Calculated properties

Crystal	Symmetry	Case	Theory	Remark	Result
rhombohedral GaNi₂Fe₂	R-3m	at the lattice parameters of Fe₂Ni₂Al	PBEsol+DMFT	-	maximum PM-phase persistent d-shell moment 2.267 μ_B; largest unscreened (instantaneous) d-shell local moment 2.575 μ_B
HfPtSi	F-43m	at 10 GPa	RS-DDH	-	calculated minimum direct band gap 2.576 eV
cubic FeV₃	Pm-3n	-	DFT-HSE06	-	formation energy 0.15 eV atom⁻¹
monoclinic Sr₂N₂Cl	C2/c	-	HISS	without LO-TO splitting	ω_max(Γ) 1366 cm-1